Calculated properties

monoclinic Y6Si2SbSe3 [No. 12] by r²SCAN+rVV10 → interband ε2 (3 eV) 8.7, interband ε2 (5 eV) 7.6
YCoC2 [Amm2] by r2SCAN meta-GGA → interband ε2 (0.5 eV) 6.7, interband ε2 (0.75 eV) 24, interband ε2 (1 eV) 17, interband ε2 (1.25 eV) 16, interband ε2 (1.5 eV) 12, interband ε2 (2 eV) 11
trigonal LaMgNi2Zn2 [No. 164] by r2SCAN meta-GGA → interband ε2 (3 eV) 11, interband ε2 (5 eV) 5.6
tetragonal NiRh2Cu [No. 99] by r2SCAN meta-GGA → interband ε2 (3 eV) 14, interband ε2 (5 eV) 5.0
orthorhombic Ti2Zn5Ge [No. 55] by r2SCAN meta-GGA → interband ε2 (3 eV) 12, interband ε2 (5 eV) 16
orthorhombic Ba3Au9Sn2 [No. 71] by r2SCAN meta-GGA → interband ε2 (3 eV) 7.0, interband ε2 (5 eV) 5.6
monoclinic Y3Zn4Sn2 [No. 12] by r2SCAN meta-GGA → interband ε2 (0.5 eV) 41, interband ε2 (0.75 eV) 20, interband ε2 (1 eV) 23, interband ε2 (1.25 eV) 29, interband ε2 (1.5 eV) 24, interband ε2 (2 eV) 18
orthorhombic Au3GaAl [No. 59] by r2SCAN meta-GGA → interband ε2 (0.5 eV) 66, interband ε2 (0.75 eV) 48, interband ε2 (1 eV) 38, interband ε2 (1.25 eV) 34, interband ε2 (1.5 eV) 33, interband ε2 (2 eV) 24
Sc2Mg2Ag3 [R-3m] by r2SCAN meta-GGA → interband ε2 (0.5 eV) 78, interband ε2 (0.75 eV) 56, interband ε2 (1 eV) 46, interband ε2 (1.25 eV) 28, interband ε2 (1.5 eV) 17, interband ε2 (2 eV) 13
tetragonal Sc2TaPt9 [No. 123] by r2SCAN meta-GGA → interband ε2 (3 eV) 27, interband ε2 (5 eV) 8.4
rhombohedral SrCa2Mg2Ga2 [No. 166] by r2SCAN meta-GGA → interband ε2 (3 eV) 10, interband ε2 (5 eV) 3.2
trigonal La2YSe3 [No. 164] by r²SCAN+rVV10 → interband ε2 (0.5 eV) 15, interband ε2 (0.75 eV) 5.1, interband ε2 (1 eV) 2.7, interband ε2 (1.25 eV) 2.1, interband ε2 (1.5 eV) 2.1, interband ε2 (2 eV) 2.5
tetragonal Y3Cu4P4O2 [No. 139] by r2SCAN meta-GGA → interband ε2 (0.5 eV) 9.8, interband ε2 (0.75 eV) 20, interband ε2 (1 eV) 9.7, interband ε2 (1.25 eV) 6.1, interband ε2 (1.5 eV) 4.7, interband ε2 (2 eV) 7.9
orthorhombic Ca2Bi3 [No. 71] by r²SCAN+rVV10 → interband ε2 (3 eV) 14, interband ε2 (5 eV) 6.9
SrRuGa3 [C2/m] by r2SCAN meta-GGA → interband ε2 (3 eV) 17, interband ε2 (5 eV) 8.6
tetragonal HfTiRuRh [No. 99] by r2SCAN meta-GGA → interband ε2 (0.5 eV) 54, interband ε2 (0.75 eV) 38, interband ε2 (1 eV) 22, interband ε2 (1.25 eV) 20, interband ε2 (1.5 eV) 20, interband ε2 (2 eV) 16